Calculated properties

wurtzite InN (P63mc), Re on In's site, with the pure elements as reservoirs by rev-vdW-DF2 with HSE06 band edges (remark: an unsure finite-size correction; not checked against measurements) -> defect formation enthalpy with the Fermi energy at midgap -1.89 eV, lowest-formation-energy charge state at midgap 4 e
amorphous Ga-Zn-O with Ga:Zn = 1:1, O atom (bonded to 1 Ga and 2 Zn; to 2 Ga and 2 Zn without the defect; 3.27 Å from the defect) at an O vacancy holding one H (charge +1; as H on metal; the missing O was bonded to 1 Ga and 2 Zn; nearest metals Ga at 1.7 Å, Zn at 2.0 Å, Zn at 2.2 Å, Zn at 2.9 Å and Zn at 3.8 Å) by HSE06 on r2SCAN geometries (remark: such values missed their lab check; a learned potential made the glass) -> ¹⁷O NMR quadrupolar coupling parameter C_Q 3.10 MHz